Sr2PtGa intermetallic (P21/m, no. 11)
functional: DFT-r2SCAN
Pt 5d electron count per atom (filled states): 9.3
centre of gravity of the occupied Pt 5d states with respect to the Fermi energy: -3.10 eV
Ga 4s electron count per atom (filled states): 1.6
centre of gravity of the occupied Ga 4s states with respect to the Fermi energy: -6.22 eV
Ga 4p electron count per atom (filled states): 2.9
centre of gravity of the occupied Ga 4p states with respect to the Fermi energy: -1.95 eV

Sc2GaAl2 intermetallic (Amm2, no. 38)
functional: DFT-r2SCAN
Al 3p electron count per atom (filled states): 2.3
centre of gravity of the occupied Al 3p states with respect to the Fermi energy: -2.83 eV

BBa2GePd6 (R-3m, no. 166)
functional: DFT-r2SCAN
Ba 5p electron count per atom (filled states): 6.0
centre of gravity of the occupied Ba 5p states with respect to the Fermi energy: -13.44 eV
Pd 4d electron count per atom (filled states): 9.4
centre of gravity of the occupied Pd 4d states with respect to the Fermi energy: -3.08 eV
Ge 4s electron count per atom (filled states): 1.5
centre of gravity of the occupied Ge 4s states with respect to the Fermi energy: -9.05 eV

Na4NpSb3Te8 (R-3m, no. 166)
functional: r2SCAN+rVV10
Te 5s electron count per atom (filled states): 1.8
occupied Te 5s band centre relative to the VBM: -10.79 eV
Te 5p electron count per atom (filled states): 4.6
occupied Te 5p band centre relative to the VBM: -2.21 eV